According to WC, SrAg2S2 (I4/mmm) has a mean electron mass of 0.14 electron masses.
At the DFT (r2SCAN) level, Ag3PSe4 (Pmn2_1) (+3% biaxial strain in the (001) plane, other dimensions held) shows a mean electron mass of 0.17 electron masses.
According to DFT-PBEsol, Mg3CdZn3O7 (R3m) has a calculated band gap of 0.59 eV.
According to SevenNet-l3i5 (machine-learned potential), Rh5Ni (P-3m1) has a lowest optical phonon at the zone centre (negative if imaginary) of 57.31 cm⁻¹.
At the DFT (r2SCAN) level, PdPt4 (C2/m) shows a shortest distance from Pd to its first shell of neighbours of 2.771 Å and a longest distance from Pd to its first shell of neighbours of 2.796 Å.
At the DFT (r2SCAN) level, L12 uranium trialuminide (+0.75% uniaxial strain along [001]) (remark: not the ground state; doubtful) shows a lowest optical phonon at the zone centre (negative if imaginary) of 165.0 cm⁻¹.
According to r²SCAN+rVV10, Ta2Ir2Al (P4/mbm) has a density of states within about 0.2 eV of the Fermi level of 0.470 states/eV per atom.
At the DFT-PBEsol level, K2Hg2STeSe (Cm) shows an energy of formation of -0.61 eV per atom.
At the DFT-PBEsol level, Sn2Zr2O (P4/mmm) shows a volume of 19.4 Å³ per atom.
According to DFT-PBEsol, Fe14CoPb (Cmmm) (on the lattice of Fe14CoGa) has a mean distance to the nearest neighbour of 2.382 Å and a mean distance from the Pb site to its 14 nearest neighbours of 2.633 Å.
At the DFT-PBEsol level, Pb3SnSeTe2S (Fmm2) shows a volume of 29.6 Å³ per atom.
According to DFT-PBEsol, Cu2NiSn (R3m) has a density of states within about 0.2 eV of the Fermi level of 0.415 states/eV per atom.
According to rVV10, MnCo2Mg3 (P4/mmm) (on the lattice of MnCo2Tl3) has a density of states within about 0.2 eV of the Fermi level of 1.023 states/eV per atom, a spin polarisation near the Fermi level of -62.13 % and a largest spin moment on one atom of 3.921 μB.
At the vdW-DF-cx level, Ag4SeF2 (I4/mmm) shows an energy of formation of -0.41 eV per atom.
According to DFT (r2SCAN), Ba2NiP2 (I4/mmm) has a volume of 31.9 Å³ per atom.
At the DFT (r2SCAN) level, Pd3AuZn (C2/c) shows an energy of formation of -0.31 eV per atom.